Calculated properties

BEEF-vdW gives Fe3Co2 (space group P-3m1) (-4.5% biaxial strain in the (0001) plane) a magnetization M of 2.25 μB/atom.
r2SCAN gives SrCaCo₄O₄ (space group No. 97) a magnetization M of 0.81 μB/atom.
r2SCAN predicts that PdNi₅ (space group No. 189) has a magnetization M of 0.67 μB/atom.
WC predicts that FeCuC₅N₆O (space group No. 107) (+1.6% biaxial strain in the (110) plane) has a magnetization M of 0.07 μB/atom.
HSE06 gives Na₃Cu₃Zn₂NiO₆ (space group No. 157) a magnetization M of 0.13 μB/atom.
r2SCAN+rVV10 predicts that FePdNi (space group No. 12) has a magnetization M of 1.35 μB/atom.
r2SCAN gives Co₇Pt (space group No. 225) a magnetization M of 1.71 μB/atom.
PBEsol+SOC gives Co₂AuSn (space group No. 123) (-2% biaxial strain in the (100) plane) a magnetization M of 0.30 μB/atom.
PBEsol predicts that Mn₄Hg₂SeTe₅ (space group No. 8) has a magnetization M of 1.65 μB/atom.
PBEsol predicts that Ni₄Au₃ (space group No. 139) has a magnetization M of 0.29 μB/atom.
rVV10 gives FeCo₄Ni (space group No. 191) (on the lattice of FeCo4Pt) a magnetization M of 1.68 μB/atom.
PBEsol predicts that Mn₂BiSb₃ (space group No. 42) has a magnetization M of 0.95 μB/atom.
r2SCAN gives Co₅Pd₃ (space group No. 160) (at 2.5 GPa) a magnetization M of 1.33 μB/atom.
PBEsol predicts that Co2AgCu (space group Pmma) has a magnetization M of 0.77 μB/atom.
r2SCAN gives Fe2Pd5 (space group C2/c) a magnetization M of 1.17 μB/atom.
PBEsol gives UAuCu₄ (space group No. 216) (remark: doubtful: a reported test of magnetic order or of stability may not show what is said of it) a magnetization M of 0.20 μB/atom.
PBEsol predicts that ordered Fe₂Ga₀.₅Al₂.₅ (space group No. 123) (spins alternating (110) planes) has a magnetization M of 0.00 μB/atom.
HSE12s predicts that W₃VCrN₅ (space group No. 160) (at 1.5 GPa) (remark: not the ground state) has a magnetization M of 0.47 μB/atom.
LDA gives Mn₂RuGa₃ (space group No. 123) a magnetization M of 0.00 μB/atom.
HSE06 gives CaGdPTe (space group R3m) a magnetization M of 1.75 μB/atom.
PBEsol gives Ca₂CoWO₆ (space group No. 225) (remark: doubtful: the cell isn't fully relaxed) a magnetization M of 0.10 μB/atom.
OFR2 predicts that LaFeN2 (space group P3121) has a magnetization M of 0.38 μB/atom.
r2SCAN gives CuNi5Mn2 (space group I4/mmm) a magnetization M of 1.27 μB/atom.
HSE06 gives Ta2TiO6 (space group C2/m) (C2/m order with 33% unlike pairs) a magnetization M of 0.11 μB/atom.
MVS gives Ti₄CrCu₃ (space group No. 123) a magnetization M of 0.33 μB/atom.
PBEsol gives Cr₃Al₂Ga₂ (space group No. 65) a magnetization M of 0.75 μB/atom.
r2SCAN gives shandite Co₃Sn₂S₂ a magnetization M of 0.14 μB/atom. Measurements on it find a saturation moment per atom of 0.124 μB (shandite, single crystal).
BEEF-vdW gives VSn2 (space group P6422) a magnetization M of 0.29 μB/atom.
r2SCAN gives ReAu₃Cu (space group No. 15) a magnetization M of 0.46 μB/atom.
HSE06 predicts that Mn₂Ge (space group No. 194) (spins ferromagnetic) has a magnetization M of 2.17 μB/atom.
PBEsol gives RhFe₇ (space group No. 225) (on the lattice of RhNi7) a magnetization M of 0.99 μB/atom.
PBEsol+SOC gives WNi7 (space group Fm-3m) a magnetization M of 0.07 μB/atom.